Simulation summary

Ba<sub>2</sub>Sr<sub>2</sub>AsSbI<sub>2</sub> [#10]
functional: DFT (PBEsol)
remark: without LO-TO splitting
ω<sub>max</sub>(Γ): 140 1/cm

1T-HfSe2 [P-3m1]
functional: rev-vdW-DF2
remark: without LO-TO splitting
ω<sub>max</sub>(Γ): 215 1/cm

Li<sub>5</sub>Cu [#123], on the lattice of Ag5Cu
functional: PET-OMAD-S (machine-learned potential)
remark: without LO-TO splitting
ω<sub>max</sub>(Γ): 392 1/cm

MgYAu<sub>2</sub>Hg<sub>2</sub> [#164]
functional: HSE12s
remark: without LO-TO splitting
ω<sub>max</sub>(Γ): 227 1/cm

Zn<sub>3</sub>SnO [#221]
functional: DFT (r2SCAN)
remark: without LO-TO splitting
ω<sub>max</sub>(Γ): 247 1/cm

CoMoCu [#129]
functional: DFT (PBEsol)
remark: without LO-TO splitting
ω<sub>max</sub>(Γ): 266 1/cm

Sr<sub>2</sub>NbO<sub>4</sub> [#139], +2% uniaxial strain along [110]
functional: DFT (r2SCAN)
remark: without LO-TO splitting
ω<sub>max</sub>(Γ): 612 1/cm

MnAgZnIn [#99], -1.5% uniaxial strain along [110]
functional: PET-OMat-S (machine-learned potential)
remark: doubtful: it relaxed to a cell whose proportions differ from the given one's by over 8%; without LO-TO splitting
ω<sub>max</sub>(Γ): 203 1/cm

FrGaO2 [I-42d]
functional: DFT (r2SCAN)
remark: without LO-TO splitting
ω<sub>max</sub>(Γ): 823 1/cm

BaAl<sub>2</sub>PtSi [#107]
functional: PET-OMAD-S (machine-learned potential)
remark: without LO-TO splitting
ω<sub>max</sub>(Γ): 302 1/cm

Hf3SrBaO8 [Cm, monoclinic]
functional: MACE-MPA-0 (machine-learned potential)
remark: without LO-TO splitting
ω<sub>max</sub>(Γ): 623 1/cm

ordered Ga<sub>0.5</sub>Al<sub>0.5</sub>As<sub>0.75</sub>Sb<sub>0.25</sub> [#35], +3% uniaxial strain along [010], other dimensions held
functional: GFN1-xTB (tight binding)
remark: without LO-TO splitting
ω<sub>max</sub>(Γ): 315 1/cm

ScPdAgZn [F-43m]
functional: DFT (PBEsol)
remark: without LO-TO splitting
ω<sub>max</sub>(Γ): 230 1/cm

LaPtI [#164], +2.25% biaxial strain in the (0001) plane, other dimensions held
functional: HSE06+D3
remark: without LO-TO splitting
ω<sub>max</sub>(Γ): 164 1/cm

Mg<sub>6</sub>La<sub>4</sub>LiAg [#42]
functional: DFT (r2SCAN)
remark: without LO-TO splitting
ω<sub>max</sub>(Γ): 306 1/cm

CuPt-ordered In<sub>0.5</sub>Al<sub>0.5</sub>P [#160], -3% biaxial strain in the (0001) plane
functional: DFT (PBEsol)
remark: without LO-TO splitting
ω<sub>max</sub>(Γ): 428 1/cm